orthorhombic intermetallic YCoSn (Pnma, no. 62), (101)-oriented surface
functional: r²SCAN
surface energy σ: 1.05 J/m2

orthorhombic CdZn4Te4Se (Imm2, no. 44)
functional: r²SCAN+rVV10
net spin moment: 0.00 Bohr magnetons per atom

cubic nickel zinc germanide (Ni2Zn3Ge) (Fd-3m, no. 227)
functional: r²SCAN+rVV10
heat of formation: -0.22 eV atom⁻¹

Ti4CO5 (C2)
functional: r²SCAN
volume: 10.5 A^3/atom

tetragonal gallium telluride (Ga2Te5) (I4/m, no. 87)
functional: r²SCAN+rVV10
B_0: 24 GPa

rutile-type IrO2
functional: r²SCAN
crystal density: 11.69 g/cm³
formation energy ΔE_cp relative to the most competing phases: -247 meV/atom
cohesive energy of the solid: 5.19 eV atom⁻¹
Fermi-level density of states: 0.47 per eV per atom
measured: density 11.66 g/cm³ (tetragonal), cohesive energy 4.6736 eV per atom (tetragonal, 0 K)

tetragonal strontium rhodium silicide (SrRh2Si2) (I4/mmm, no. 139)
functional: r²SCAN
crystal density: 6.46 g/cm³
formation energy ΔE_cp relative to the most competing phases: -108 meV/atom
cohesive energy of the solid: 5.39 eV atom⁻¹
Fermi-level density of states: 0.26 per eV per atom

orthorhombic niobium silicide (NbSi) (Pnma, no. 62)
functional: r²SCAN
mean specific surface energy of the Wulff polyhedron: 1.535 J/m2
percentage of total facet area from the dominant form in the equilibrium morphology: 44 %
flatness of the Wulff polyhedron: 1.09
crystal elongation from the Wulff construction: 1.26
sphericity Ψ of the equilibrium particle shape: 0.90
ΔE_f (5 nm particle): -0.394 eV atom⁻¹